Relaxed structures from a DFT study of interstitial H near the interface of amorphous La2O3 on amorphous SiO2

They can include metastable forms and reference structures, such as a clean host or a free molecule. Learned potentials proposed many of the starting structures, and made any amorphous part.

A periodic cell (HLa36O124Si35, charge +1), relaxed in r2SCAN:
196
Lattice="11 0 0 0 11 0 0 0 26.0342" pbc="T T T"
O 4.556 5.771 0.016
Si 1.37 3.877 0.06
La 4.905 10.438 0.056
O 5.736 8.087 0.27
O 0.937 8.19 0.329
La 1.343 0.843 0.469
O 7.414 10.826 0.575
O 9.975 0.432 0.806
La 8.719 2.975 0.761
O 2.74 3.333 0.822
O 0.123 3.281 0.906
La 10.334 6.428 0.875
O 3.017 10.404 1.09
La 2.814 7.054 1.371
O 6.096 3.275 1.54
O 8.787 4.978 2.17
O 5.387 10.572 2.434
La 7.258 8.992 2.465
O 0.914 6.102 2.57
O 9.527 8.317 2.575
La 6.467 5.337 2.77
O 1.304 0.913 2.933
O 8.593 2.035 2.851
O 4.112 5.752 2.927
La 10.053 0.039 3.275
La 2.723 3.859 3.287
La 6.337 1.558 3.41
O 2.703 8.293 3.394
La 3.152 10.598 3.472
O 6.403 7.503 4.036
O 4.026 2.223 4.123
La 9.634 3.914 4.191
La 0.208 7.582 4.193
O 7.926 10.268 4.38
O 6.947 4.053 4.535
O 0.999 3.688 4.831
O 0.322 9.856 4.915
O 10.14 1.665 5.029
La 4.019 7.156 4.961
O 3.575 4.944 5.608
O 10.005 5.793 5.631
La 1.289 1.525 5.696
O 6.304 1.418 5.753
O 3.02 10.679 5.98
O 1.805 7.367 6.095
La 7.432 8.526 6.07
La 5.314 3.475 6.163
La 8.456 0.986 6.423
La 1.427 5.129 6.737
O 5.278 8.169 6.874
La 1.293 9.449 7.05
O 8.726 3.079 7.584
O 7.387 10.302 7.65
O 1.525 2.768 7.675
La 4.859 10.553 7.681
O 10.563 0.192 7.786
La 8.807 5.601 7.764
O 8.893 7.924 7.821
O 6.254 4.953 8.068
O 5.011 2.011 8.292
O 10.909 5.203 8.596
O 2.798 9.906 8.665
O 2.903 5.401 8.863
La 4.843 6.798 9.012
La 10.58 2.731 9.111
La 7.004 2.966 9.249
La 9.274 9.826 9.173
La 3.168 2.946 9.344
O 5.178 9.141 9.812
O 8.865 1.352 10.071
O 8.538 4.539 10.143
La 1.168 6.053 10.424
O 0.188 8.628 10.59
O 1.13 3.66 10.71
O 2.601 1.213 10.893
La 2.769 9.794 10.866
O 6.119 6.58 11.125
O 3.173 7.293 11.152
O 4.157 3.79 11.528
O 8.483 9.827 11.471
O 6.491 2.357 11.58
La 6.322 8.86 11.697
La 8.031 5.345 12.125
La 8.473 1.136 12.215
Si 5.371 3.158 12.42
La 2.001 2.61 12.527
O 4.726 10.495 12.521
O 10.646 6.253 12.649
La 10.263 8.736 12.673
La 4.254 6.092 12.764
O 0.061 1.415 13.079
O 6.008 4.418 13.194
O 1.945 5.065 13.184
O 1.501 9.804 13.207
O 8.881 3.332 13.262
O 4.584 2.079 13.412
O 8.169 7.582 13.368
Si 4.738 0.487 13.762
Si 0.577 5.634 13.822
O 5.658 7.696 13.911
O 9.533 10.657 14.144
Si 10.538 0.828 14.466
O 6.128 0.341 14.622
Si 7.115 7.729 14.601
Si 2.171 10.165 14.578
O 3.368 0.24 14.65
Si 9.476 3.518 14.736
O 10.776 4.51 14.7
O 0.972 6.86 14.889
O 0.903 0.143 15.39
O 9.994 2.078 15.362
O 3.531 6.313 15.427
O 7.359 9.132 15.396
O 2.557 8.878 15.455
O 8.298 4.103 15.692
O 7.406 6.579 15.716
Si 2.245 7.314 15.769
Si 6.723 10.509 15.903
H 1.097 0.595 16.23
O 5.664 4.716 16.192
Si 7.252 5.128 16.38
Si 4.25 5.364 16.6
O 7.84 0.378 16.694
O 3.124 4.245 16.943
O 5.468 10.238 16.892
O 2.089 7.272 17.379
O 1.035 2.753 17.739
O 4.487 6.35 17.862
Si 8.308 1.124 18.045
O 7.631 5.149 17.968
O 9.929 1.28 18.127
O 7.614 2.577 18.172
Si 2.414 3.49 18.189
Si 3.351 7.377 18.419
Si 5.208 9.843 18.434
O 3.936 8.862 18.499
O 3.467 2.366 18.665
Si 10.786 2.505 18.771
O 9.816 3.803 18.866
Si 8.188 3.928 18.875
O 6.552 9.135 19.037
O 4.843 0.182 19.267
O 7.865 0.335 19.369
O 1.94 4.516 19.358
Si 3.794 1.269 19.811
O 2.885 6.896 19.858
Si 7.616 9.89 20.014
O 2.431 0.513 20.249
O 0.38 2.154 20.241
O 9.064 9.191 20.238
O 7.688 4.044 20.402
Si 2.499 5.485 20.537
O 4.433 2.096 21.048
Si 1.12 0.979 21.1
O 3.825 4.737 21.063
O 0.345 8.181 21.207
O 0.06 10.777 21.181
Si 10.27 9.382 21.333
O 6.826 10.09 21.399
O 1.486 5.896 21.74
Si 4.417 3.486 21.876
Si 7.482 3.804 21.982
O 5.9 3.859 22.343
Si 1.346 7.452 22.259
O 2.875 8.052 22.251
O 1.675 1.515 22.521
O 8.031 2.348 22.468
O 8.166 4.996 22.81
O 9.553 9.378 22.768
Si 6.308 10.068 22.898
O 4.755 9.668 23.101
O 3.534 3.299 23.221
Si 3.88 8.341 23.466
O 6.389 0.537 23.567
Si 2.479 2.154 23.785
O 4.923 7.17 23.831
O 0.827 7.748 23.758
O 7.175 9.012 23.76
Si 7.573 1.634 23.865
Si 8.757 8.685 23.965
O 8.997 7.11 24.054
Si 8.321 5.645 24.283
O 8.814 0.831 24.55
O 1.371 2.948 24.684
O 0.972 10.331 24.729
O 3.385 1.286 24.803
O 3.045 8.645 24.836
O 7.004 2.697 24.907
Si 1.338 8.814 24.943
O 6.875 5.91 25.012
O 9.238 4.855 25.3
Si 5.545 6.812 25.317
O 9.193 9.298 25.393
La 4.885 3.497 25.698
O 1.385 5.454 25.908
Si 8.847 10.828 25.875

A periodic cell (HLa36O124Si35, charge -1), relaxed in r2SCAN:
196
Lattice="11 0 0 0 11 0 0 0 26.0342" pbc="T T T"
Si 1.381 3.894 0.062
La 4.926 10.488 0.05
O 5.718 8.128 0.248
O 0.931 8.205 0.318
La 1.353 0.868 0.5
O 7.435 10.813 0.531
O 9.991 0.426 0.827
La 8.725 2.989 0.765
O 2.748 3.357 0.832
O 0.13 3.293 0.9
La 10.331 6.444 0.878
O 3.041 10.445 1.102
La 2.818 7.081 1.379
O 6.092 3.302 1.524
O 8.804 4.975 2.161
O 5.407 10.622 2.422
O 9.501 8.273 2.538
La 7.25 9.022 2.462
O 0.927 6.131 2.552
La 6.471 5.383 2.745
O 8.597 2.05 2.845
O 1.291 0.862 2.944
O 4.108 5.765 2.912
La 10.044 0.033 3.301
La 2.743 3.879 3.318
La 6.341 1.614 3.432
O 2.74 8.324 3.393
La 3.195 10.626 3.483
O 6.385 7.516 3.992
O 3.954 2.129 4.104
La 9.62 3.918 4.217
La 0.168 7.554 4.22
O 7.915 10.277 4.351
O 6.904 4.115 4.502
O 0.984 3.715 4.809
O 10.155 1.661 5.035
La 4.003 7.152 4.977
O 0.213 9.792 4.968
O 3.559 4.918 5.586
O 9.964 5.797 5.62
La 1.332 1.534 5.68
O 6.41 1.551 5.725
O 1.767 7.347 6.066
La 7.447 8.492 6.059
O 2.935 10.69 6.077
La 5.347 3.535 6.244
La 8.495 0.974 6.461
La 1.4 5.117 6.778
O 5.284 8.181 6.792
La 1.257 9.406 7.106
O 1.522 2.752 7.644
O 7.352 10.287 7.561
O 8.776 3.032 7.653
O 8.861 7.901 7.835
La 4.876 10.436 7.797
O 10.559 0.162 7.901
La 8.776 5.567 7.856
O 6.254 4.911 8.029
O 5.009 1.977 8.322
O 10.889 5.181 8.615
O 2.925 9.354 8.678
O 2.849 5.362 8.858
La 4.754 6.908 9.11
La 10.624 2.552 9.164
La 3.153 2.947 9.343
La 7.02 2.922 9.309
La 9.119 9.787 9.257
O 5.562 9.056 9.683
O 8.818 1.328 10.138
O 8.407 4.624 10.176
La 1.111 5.986 10.466
O 0.048 8.704 10.575
O 2.223 1.183 10.667
O 1.062 3.672 10.732
La 2.336 9.746 10.865
O 3.114 7.298 11.128
O 5.974 6.572 11.225
O 4.059 3.705 11.521
O 8.348 9.802 11.523
O 6.443 2.358 11.582
La 6.175 8.92 11.838
O 4.31 10.484 12.13
La 7.895 5.338 12.205
La 8.39 1.104 12.362
Si 5.274 3.085 12.425
La 1.902 2.534 12.523
O 10.591 6.239 12.696
La 4.188 6.085 12.807
La 10.1 8.713 12.756
O 10.98 1.423 13.123
O 5.864 4.352 13.226
O 1.891 5.036 13.164
O 1.335 9.607 13.162
O 4.513 1.935 13.332
O 8.795 3.334 13.276
O 8.068 7.55 13.412
Si 4.53 0.283 13.51
Si 0.533 5.588 13.847
O 5.596 7.642 14.012
O 5.913 10.722 14.101
O 9.436 10.67 14.093
O 3.168 0.16 14.405
Si 10.535 0.754 14.544
Si 1.917 10.141 14.557
Si 9.432 3.465 14.746
O 10.77 4.407 14.674
Si 7.06 7.784 14.689
O 0.917 6.759 14.97
H 7.241 1.095 15.214
O 0.777 0.03 15.332
O 9.881 2.024 15.379
O 3.497 6.325 15.403
O 2.457 8.852 15.392
O 7.387 9.191 15.406
O 8.301 4.169 15.684
Si 6.885 10.734 15.727
O 7.386 6.639 15.814
Si 2.203 7.316 15.774
O 5.661 4.73 16.144
Si 7.237 5.154 16.392
Si 4.259 5.4 16.559
O 5.536 10.575 16.719
O 3.137 4.29 16.922
O 8.031 0.026 17.021
O 2.143 7.297 17.399
O 0.976 2.968 17.794
O 4.554 6.395 17.8
O 7.573 5.101 17.989
O 7.669 2.512 18.138
Si 8.395 1.045 18.171
Si 2.404 3.602 18.186
Si 5.285 10.034 18.208
O 10.003 1.3 18.306
Si 3.47 7.484 18.343
O 4.062 8.964 18.252
O 3.406 2.441 18.671
Si 10.8 2.589 18.851
Si 8.141 3.874 18.88
O 6.601 9.312 18.874
O 9.766 3.837 18.99
O 4.843 0.272 19.179
O 2.06 4.695 19.342
O 7.918 0.468 19.628
Si 3.791 1.322 19.766
O 3.104 7.053 19.845
Si 7.602 9.938 19.984
O 9.055 9.214 20.205
O 2.461 0.537 20.263
O 0.485 2.279 20.303
O 7.567 3.999 20.393
Si 2.655 5.644 20.503
O 4.433 2.158 21.01
Si 1.15 1.025 21.098
O 3.932 4.84 21.083
O 0.042 10.858 21.141
O 0.371 8.274 21.171
Si 10.264 9.453 21.276
O 6.738 9.889 21.355
O 1.61 6.042 21.688
Si 4.428 3.526 21.866
Si 7.47 3.824 21.985
Si 1.389 7.574 22.221
O 2.894 8.228 22.248
O 5.903 3.814 22.429
O 8.123 2.427 22.508
O 1.694 1.478 22.557
O 9.562 9.426 22.728
O 8.136 5.065 22.765
Si 6.345 10.05 22.878
O 3.496 3.342 23.183
O 4.792 9.738 23.223
O 6.501 0.55 23.445
Si 3.888 8.412 23.49
O 0.848 7.816 23.725
Si 2.494 2.173 23.783
O 4.905 7.203 23.811
O 7.213 9.019 23.772
Si 7.632 1.652 23.854
Si 8.802 8.71 23.934
O 9.05 7.133 24.021
Si 8.33 5.688 24.247
O 8.872 0.865 24.561
O 1.384 2.954 24.694
O 3.436 1.343 24.805
O 0.997 10.372 24.752
O 6.998 2.651 24.926
O 3.047 8.668 24.864
Si 1.344 8.848 24.946
O 6.893 5.986 24.982
O 9.219 4.867 25.266
Si 5.543 6.853 25.295
O 9.254 9.32 25.358
La 4.891 3.514 25.682
O 1.388 5.468 25.895
Si 8.883 10.835 25.865
O 4.575 5.795 26.032

A periodic cell (HLa36O124Si35, charge -1), relaxed in r2SCAN:
196
Lattice="11 0 0 0 11 0 0 0 26.0342" pbc="T T T"
Si 1.342 3.879 0.072
La 4.869 10.427 0.096
O 5.692 8.07 0.262
O 0.929 8.178 0.339
La 1.304 0.851 0.485
O 7.377 10.818 0.568
O 9.94 0.416 0.819
La 8.684 2.972 0.783
O 2.705 3.335 0.841
O 0.09 3.277 0.901
La 10.3 6.425 0.907
O 2.978 10.432 1.105
La 2.793 7 1.398
O 6.102 3.25 1.533
O 8.762 4.959 2.186
O 5.355 10.533 2.441
O 9.489 8.246 2.547
La 7.226 8.955 2.469
O 0.889 6.074 2.581
O 8.585 2.028 2.847
La 6.45 5.294 2.808
O 1.258 0.92 2.914
O 4.085 5.683 2.916
La 10.026 0.032 3.308
La 2.691 3.772 3.354
O 2.733 8.269 3.389
La 6.336 1.498 3.456
La 3.09 10.617 3.512
O 4.043 2.125 4.033
O 6.383 7.457 4.022
La 9.603 3.881 4.24
La 0.172 7.541 4.215
O 7.88 10.256 4.333
O 6.958 4.024 4.564
O 0.961 3.615 4.903
O 0.316 9.805 4.887
La 4.006 7.109 4.96
O 10.058 1.621 5.057
O 3.567 4.863 5.59
O 9.982 5.79 5.613
O 6.287 1.401 5.784
La 1.167 1.469 5.89
O 2.945 10.716 5.998
O 1.802 7.312 6.054
La 7.414 8.544 6.083
La 5.343 3.485 6.241
La 8.441 1.019 6.548
La 1.418 5.097 6.785
O 5.246 8.188 6.827
La 1.279 9.361 7.076
O 8.715 3.129 7.569
O 7.344 10.284 7.636
O 10.612 0.142 7.693
La 4.849 10.564 7.677
O 1.454 2.788 7.781
La 8.776 5.61 7.782
O 8.89 7.94 7.788
O 6.246 4.956 8.054
O 4.994 2.027 8.308
O 10.895 5.281 8.61
O 2.82 9.772 8.623
O 2.887 5.44 8.817
La 4.803 6.852 9.045
La 9.32 9.816 9.209
La 6.999 2.949 9.319
La 10.533 2.857 9.287
La 3.154 3.001 9.42
O 5.214 9.19 9.786
O 8.806 1.362 10
O 8.578 4.537 10.119
La 1.153 6.153 10.449
O 0.108 8.617 10.493
O 1.132 3.753 10.737
O 2.632 1.247 10.882
La 2.874 9.87 10.866
O 6.135 6.615 11.093
O 3.224 7.295 11.062
O 8.498 9.83 11.437
O 4.162 3.859 11.548
O 6.511 2.463 11.616
La 6.377 8.901 11.688
La 8.032 5.416 12.113
La 8.55 1.16 12.308
O 4.862 10.607 12.407
Si 5.37 3.228 12.454
La 1.946 2.614 12.617
O 10.654 6.311 12.649
O 10.961 1.392 12.704
La 10.31 8.856 12.724
La 4.237 6.144 12.768
O 1.725 9.536 13
O 8.849 3.477 13.177
O 5.983 4.505 13.231
O 1.946 5.118 13.174
O 4.588 2.129 13.424
O 8.193 7.624 13.39
Si 4.723 0.515 13.71
Si 0.568 5.658 13.819
O 5.673 7.742 13.888
O 9.616 10.794 13.938
Si 10.839 0.913 14.347
O 3.326 0.179 14.467
Si 2.117 10.069 14.466
O 6.085 0.361 14.625
Si 7.12 7.768 14.601
H 1.06 1.887 14.676
Si 9.449 3.525 14.668
O 10.763 4.51 14.657
O 0.967 6.841 14.926
O 9.811 2.028 15.147
O 0.792 10.707 15.124
O 2.699 8.801 15.324
O 3.55 6.269 15.421
O 7.355 9.17 15.4
O 8.301 4.144 15.663
O 7.37 6.615 15.727
Si 2.28 7.313 15.734
Si 6.687 10.537 15.893
O 5.679 4.705 16.224
Si 7.261 5.149 16.368
Si 4.265 5.362 16.61
O 7.781 0.404 16.709
O 5.438 10.241 16.888
O 3.141 4.258 16.984
O 2.115 7.299 17.351
O 0.978 2.861 17.742
O 4.502 6.372 17.86
Si 8.283 1.159 18.03
O 7.646 5.18 17.963
O 9.893 1.329 18.11
O 7.576 2.609 18.175
Si 2.386 3.503 18.191
Si 3.355 7.395 18.403
Si 5.195 9.866 18.43
O 3.938 8.876 18.537
O 3.405 2.346 18.664
Si 10.761 2.531 18.761
O 9.78 3.818 18.935
Si 8.159 3.95 18.881
O 6.549 9.168 19.033
O 4.841 0.203 19.276
O 7.864 0.375 19.377
O 1.961 4.514 19.399
Si 3.77 1.274 19.81
O 2.875 6.914 19.845
Si 7.607 9.929 20.006
O 0.378 2.143 20.221
O 9.048 9.213 20.238
O 2.436 0.496 20.293
O 7.622 4.064 20.404
Si 2.511 5.51 20.543
O 4.407 2.132 21.033
Si 1.108 0.984 21.098
O 3.847 4.793 21.096
O 0.314 8.182 21.214
O 0.048 10.782 21.197
Si 10.249 9.394 21.334
O 6.821 10.115 21.399
O 1.491 5.916 21.746
Si 4.398 3.507 21.883
Si 7.456 3.808 21.984
O 2.847 8.09 22.245
Si 1.329 7.467 22.262
O 5.881 3.846 22.377
O 1.639 1.53 22.528
O 8.022 2.355 22.468
O 8.151 4.998 22.807
O 9.529 9.388 22.769
Si 6.29 10.086 22.892
O 4.736 9.686 23.082
O 3.499 3.312 23.216
Si 3.858 8.367 23.458
O 6.368 0.553 23.562
Si 2.451 2.166 23.787
O 4.894 7.186 23.812
O 0.814 7.75 23.764
O 7.149 9.024 23.754
Si 7.556 1.644 23.867
O 8.969 7.116 24.034
Si 8.73 8.692 23.961
Si 8.296 5.652 24.28
O 8.789 0.83 24.555
O 1.347 2.958 24.69
O 0.939 10.325 24.741
O 3.362 1.299 24.801
O 3.03 8.668 24.832
O 6.986 2.707 24.904
O 6.844 5.923 24.989
Si 1.321 8.814 24.958
O 9.204 4.869 25.306
Si 5.504 6.806 25.299
O 9.163 9.296 25.392
La 4.857 3.47 25.732
O 1.352 5.453 25.91
Si 8.814 10.824 25.881
O 4.514 5.752 26.006

A periodic cell (HLa36O124Si35, net moment 1 μB), relaxed in r2SCAN:
196
Lattice="11 0 0 0 11 0 0 0 26.0342" pbc="T T T"
Si 1.356 3.872 0.077
La 4.897 10.429 0.055
O 5.719 8.075 0.256
O 0.943 8.17 0.279
La 1.321 0.827 0.451
O 7.397 10.808 0.558
O 9.959 0.417 0.804
La 8.696 2.965 0.771
O 2.724 3.331 0.842
O 0.108 3.253 0.901
La 10.311 6.436 0.892
O 3.001 10.401 1.069
La 2.794 7.037 1.378
O 6.105 3.268 1.536
O 8.771 4.968 2.181
O 5.37 10.562 2.422
La 7.233 8.978 2.478
O 0.889 6.104 2.58
O 9.511 8.297 2.562
O 8.582 2.023 2.846
La 6.454 5.317 2.796
O 1.266 0.883 2.903
O 4.092 5.728 2.915
La 10.031 0.03 3.288
La 2.696 3.829 3.323
La 6.328 1.532 3.437
O 2.691 8.29 3.393
La 3.12 10.615 3.476
O 6.385 7.482 4.038
O 4.032 2.192 4.073
La 9.608 3.895 4.213
La 0.178 7.567 4.22
O 7.882 10.264 4.363
O 6.944 4.022 4.545
O 0.969 3.64 4.869
O 0.273 9.831 4.943
O 10.083 1.643 5.041
La 3.991 7.144 4.958
O 3.546 4.913 5.589
O 9.986 5.794 5.62
O 6.255 1.393 5.779
La 1.199 1.496 5.807
O 2.969 10.682 5.951
O 1.794 7.351 6.11
La 7.396 8.544 6.099
La 5.297 3.477 6.192
La 8.424 1 6.482
La 1.402 5.106 6.771
O 5.224 8.191 6.841
La 1.276 9.43 7.077
O 8.671 3.097 7.576
O 1.421 2.771 7.739
O 7.346 10.3 7.657
La 4.826 10.59 7.663
O 10.533 0.17 7.757
La 8.765 5.607 7.763
O 8.854 7.933 7.844
O 6.228 4.976 8.027
O 4.949 2.043 8.287
O 10.873 5.238 8.604
O 2.747 10.073 8.655
O 2.869 5.371 8.839
La 4.785 6.809 8.992
La 10.484 2.805 9.227
La 9.282 9.836 9.211
La 6.94 2.983 9.272
La 3.086 2.914 9.41
O 5.135 9.152 9.756
O 8.727 1.363 10.061
O 8.525 4.54 10.101
La 1.154 6.063 10.439
O 0.19 8.725 10.556
O 1.073 3.674 10.728
La 2.739 9.835 10.872
O 2.528 1.228 10.972
O 6.079 6.59 11.049
O 3.149 7.317 11.051
O 8.477 9.839 11.504
O 6.397 2.419 11.577
O 4.052 3.801 11.55
La 6.315 8.887 11.629
La 7.955 5.425 12.076
La 8.352 1.151 12.25
Si 5.274 3.192 12.442
O 4.871 10.608 12.403
La 1.884 2.58 12.619
O 10.645 6.313 12.607
La 4.215 6.151 12.732
La 10.31 8.819 12.724
O 10.722 1.577 12.826
O 1.937 5.106 13.05
O 1.55 9.89 13.144
O 8.666 3.471 13.171
O 5.905 4.475 13.189
O 4.52 2.09 13.446
O 8.233 7.546 13.438
Si 4.776 0.486 13.731
Si 0.568 5.613 13.734
O 5.702 7.726 13.81
O 9.746 10.649 14.197
Si 10.541 1.013 14.345
O 10.805 4.373 14.475
O 6.2 0.423 14.575
Si 9.366 3.595 14.601
Si 7.112 7.769 14.59
Si 2.298 9.914 14.572
O 3.536 10.991 14.643
O 2.992 8.397 14.747
O 0.983 6.694 14.921
O 1.053 1.144 15.012
O 9.651 2.113 15.194
O 3.593 5.997 15.346
O 7.359 9.201 15.325
O 8.395 4.365 15.634
Si 2.402 7.14 15.557
O 7.227 6.701 15.819
H 1.084 1.474 15.923
Si 6.735 10.567 15.864
O 5.771 4.584 16.261
Si 7.282 5.216 16.416
Si 4.328 5.2 16.587
O 7.843 0.395 16.699
O 5.488 10.29 16.868
O 3.217 4.093 16.973
O 2.257 7.395 17.149
O 1.037 2.735 17.684
O 4.522 6.272 17.79
Si 8.322 1.159 18.023
O 7.718 5.208 17.993
O 9.941 1.287 18.094
O 7.654 2.629 18.132
Si 2.433 3.396 18.189
Si 3.419 7.358 18.291
Si 5.274 9.847 18.401
O 4.059 8.805 18.483
O 3.423 2.24 18.694
Si 10.814 2.484 18.745
O 9.865 3.794 18.894
Si 8.241 3.954 18.872
O 6.646 9.17 18.975
O 4.882 0.133 19.307
O 1.954 4.444 19.335
O 7.885 0.404 19.378
O 2.836 6.863 19.693
Si 3.812 1.194 19.856
Si 7.666 9.935 19.982
O 0.455 2.107 20.189
O 9.114 9.238 20.198
O 2.481 0.418 20.348
O 7.725 4.049 20.398
Si 2.512 5.477 20.453
O 3.847 4.755 21.009
Si 1.151 0.96 21.116
O 4.439 2.094 21.053
O 0.377 8.197 21.161
O 0.063 10.793 21.239
Si 10.293 9.384 21.321
O 6.871 10.078 21.373
O 1.505 5.899 21.659
Si 4.419 3.506 21.848
Si 7.49 3.81 21.972
Si 1.376 7.447 22.199
O 2.913 8.022 22.188
O 5.905 3.873 22.309
O 1.671 1.556 22.525
O 8.033 2.354 22.466
O 9.555 9.321 22.743
O 8.166 4.997 22.815
Si 6.325 10.061 22.862
O 4.77 9.658 23.034
O 3.531 3.34 23.195
Si 3.899 8.335 23.416
O 6.393 0.529 23.533
O 0.859 7.733 23.7
O 7.177 9.007 23.743
Si 2.487 2.193 23.778
O 4.939 7.168 23.803
Si 7.564 1.632 23.856
Si 8.754 8.67 23.958
O 8.988 7.096 24.084
Si 8.307 5.632 24.296
O 8.803 0.83 24.545
O 1.378 2.972 24.685
O 0.971 10.316 24.693
O 3.398 1.322 24.789
O 3.056 8.655 24.778
O 6.979 2.685 24.897
Si 1.349 8.8 24.898
O 6.855 5.892 25.014
O 9.222 4.841 25.312
Si 5.525 6.803 25.302
O 9.194 9.299 25.375
La 4.869 3.489 25.721
O 1.358 5.448 25.932
Si 8.833 10.82 25.867
O 4.516 5.77 26.014

A periodic cell (HLa36O124Si35, net moment 1 μB), relaxed in r2SCAN:
196
Lattice="11 0 0 0 11 0 0 0 26.0342" pbc="T T T"
La 4.907 10.44 0.044
Si 1.364 3.876 0.075
O 5.719 8.083 0.255
O 0.947 8.184 0.277
La 1.335 0.83 0.455
O 7.409 10.812 0.552
O 9.969 0.424 0.801
La 8.716 2.972 0.769
O 2.738 3.336 0.829
O 0.122 3.262 0.915
La 10.323 6.447 0.88
O 3.017 10.398 1.072
La 2.805 7.068 1.371
O 6.091 3.292 1.528
O 8.791 4.977 2.174
O 5.382 10.586 2.416
La 7.245 9.004 2.477
O 0.908 6.131 2.565
O 9.517 8.309 2.554
O 8.58 2.035 2.848
La 6.465 5.356 2.759
O 1.28 0.874 2.907
O 4.106 5.759 2.909
La 10.04 0.037 3.28
La 2.72 3.863 3.301
La 6.321 1.579 3.41
O 2.709 8.31 3.393
La 3.15 10.62 3.472
O 6.394 7.506 4.026
O 3.993 2.18 4.084
La 9.612 3.916 4.21
La 0.187 7.58 4.211
O 7.908 10.262 4.376
O 6.927 4.076 4.516
O 0.981 3.686 4.828
O 0.268 9.839 4.939
O 10.122 1.661 5.024
La 4.01 7.16 4.957
O 3.563 4.932 5.58
O 9.983 5.809 5.62
La 1.265 1.518 5.723
O 6.32 1.468 5.729
O 2.972 10.689 5.996
O 1.796 7.363 6.09
La 7.438 8.527 6.087
La 5.325 3.508 6.191
La 8.448 0.995 6.441
La 1.418 5.122 6.746
O 5.268 8.182 6.841
La 1.271 9.436 7.08
O 8.711 3.093 7.57
O 7.371 10.301 7.62
O 1.496 2.77 7.673
La 4.848 10.53 7.714
O 10.567 0.225 7.802
La 8.791 5.611 7.787
O 8.907 7.943 7.848
O 6.245 4.967 8.032
O 4.999 2.016 8.28
O 10.898 5.212 8.591
O 2.811 9.806 8.677
O 2.888 5.377 8.836
La 4.809 6.838 9.011
La 10.549 2.718 9.131
La 9.267 9.857 9.216
La 6.984 2.971 9.265
La 3.142 2.93 9.354
O 5.269 9.135 9.741
O 8.79 1.358 10.052
O 8.51 4.562 10.114
La 1.178 6.019 10.427
O 0.214 8.809 10.611
O 1.105 3.651 10.679
O 2.508 1.202 10.871
La 2.62 9.794 10.908
O 6.084 6.597 11.09
O 3.159 7.318 11.074
O 4.088 3.783 11.508
O 8.454 9.835 11.487
O 6.414 2.36 11.568
La 6.293 8.9 11.685
La 7.974 5.412 12.099
La 8.411 1.165 12.248
Si 5.296 3.159 12.413
La 1.921 2.58 12.539
O 4.71 10.527 12.463
O 10.637 6.308 12.584
La 4.237 6.124 12.734
La 10.268 8.814 12.745
O 10.831 1.579 12.913
O 1.928 5.091 13.011
O 8.719 3.445 13.21
O 5.929 4.433 13.171
O 1.463 9.87 13.265
O 4.501 2.077 13.404
O 8.215 7.558 13.448
Si 4.684 0.476 13.745
Si 0.578 5.631 13.714
O 5.689 7.683 13.856
O 9.533 10.723 14.087
Si 10.539 0.939 14.395
O 10.812 4.437 14.515
O 6.107 0.376 14.578
Si 9.417 3.589 14.643
Si 7.104 7.753 14.618
Si 2.274 9.922 14.648
O 3.38 0.131 14.656
O 1.021 6.754 14.848
O 3.018 8.464 14.843
O 9.779 2.132 15.261
O 3.592 6.01 15.337
O 7.33 9.188 15.355
Si 2.412 7.161 15.569
O 8.395 4.317 15.665
O 7.273 6.677 15.828
Si 6.699 10.562 15.869
O 1.398 9.997 16.023
O 5.762 4.592 16.246
H 0.935 10.82 16.215
Si 7.284 5.192 16.425
Si 4.322 5.213 16.588
O 7.816 0.423 16.662
O 5.467 10.294 16.89
O 3.209 4.115 16.987
O 2.235 7.327 17.166
O 1.006 2.784 17.706
O 4.533 6.29 17.785
Si 8.302 1.155 18.007
O 7.69 5.194 18.009
O 9.919 1.289 18.094
O 7.622 2.618 18.146
Si 2.418 3.4 18.193
Si 3.407 7.35 18.296
Si 5.243 9.84 18.419
O 4.018 8.811 18.474
O 3.404 2.225 18.673
Si 10.793 2.49 18.748
O 9.827 3.786 18.926
Si 8.207 3.94 18.891
O 6.606 9.143 18.998
O 4.865 0.126 19.328
O 7.863 0.369 19.342
O 1.982 4.432 19.373
O 2.848 6.861 19.71
Si 3.792 1.199 19.85
Si 7.649 9.915 19.977
O 0.427 2.1 20.195
O 9.098 9.218 20.194
O 2.466 0.423 20.354
O 7.669 4.042 20.41
Si 2.531 5.479 20.475
O 4.421 2.111 21.039
O 3.878 4.785 21.04
Si 1.131 0.957 21.115
O 0.368 8.185 21.159
O 0.05 10.78 21.229
Si 10.282 9.373 21.312
O 6.878 10.091 21.379
O 1.518 5.901 21.677
Si 4.412 3.506 21.858
Si 7.473 3.803 21.988
Si 1.375 7.452 22.2
O 2.909 8.04 22.188
O 5.894 3.841 22.362
O 1.646 1.546 22.53
O 8.04 2.354 22.473
O 9.55 9.316 22.738
O 8.152 4.998 22.817
Si 6.328 10.068 22.864
O 4.772 9.667 23.035
O 3.504 3.338 23.192
Si 3.899 8.345 23.413
O 6.395 0.534 23.544
O 0.857 7.746 23.701
O 7.177 9.013 23.749
Si 2.47 2.184 23.776
O 4.94 7.178 23.8
Si 7.574 1.63 23.861
Si 8.754 8.671 23.957
O 8.984 7.098 24.085
Si 8.304 5.633 24.296
O 8.817 0.825 24.538
O 1.365 2.962 24.692
O 0.975 10.329 24.695
O 3.392 1.318 24.784
O 3.058 8.664 24.777
O 6.998 2.68 24.911
Si 1.351 8.813 24.894
O 6.853 5.894 25.019
O 9.224 4.844 25.308
Si 5.525 6.812 25.299
O 9.204 9.298 25.373
La 4.877 3.502 25.692
O 1.365 5.452 25.924
Si 8.846 10.822 25.862
O 4.514 5.78 26.01
